Simulation summary

HISS + transition-state theory with a kT/h prefactor predicts that a Si DB (back bonds: 2 Ge, 1 Si) near the HfO2/SiO2/Si0.75Ge0.25(001) interface (Si0.75Ge0.25 pseudomorphic to Si) (0.6 Å into the Si0.75Ge0.25 from interface 4, the lower (001) face of Si0.75Ge0.25 against SiO2, total charge 0, reaction: Si• + HF → Si-F + H) (remark: one path at one site in one model; a route with other bond changes is lower; the released atom ends up bonded, not free; not checked against measurements) has a log10 of the forward rate constant (s⁻¹) from the ZPE-corrected barrier at 125 °C of -7.6, a log10 of the forward rate constant (s⁻¹) from the ZPE-corrected barrier at 400 °C of 1.0, a log10 k_r (s⁻¹, ZPE-corrected, T = 125 °C) of -8.7 and a log10 k_r (s⁻¹, ZPE-corrected, T = 400 °C) of 0.3.
RPBE + transition-state theory with a kT/h prefactor predicts that a C dangling bond (backed by three Si, a C adatom on the hollow site) near the interface of SiO2 on the polar faces of 4H-SiC (model 4) (0.5 Å into the amorphous SiO2 from interface 1, the Si face, (0001), of 4H-SiC against SiO2, total charge 0, reaction: C• + H2 → C-H + H) (remark: one path at one site in one model; the released atom ends up bonded, not free; the same calculation in HSE06 missed its lab check) has a log10 of the forward rate constant (s⁻¹) from the ZPE-corrected barrier at 125 °C of 9.0, a log10 of the forward rate constant (s⁻¹) from the ZPE-corrected barrier at 400 °C of 10.8, a log10 k_r (s⁻¹, ZPE-corrected, T = 125 °C) of -14.2 and a log10 k_r (s⁻¹, ZPE-corrected, T = 400 °C) of -2.9.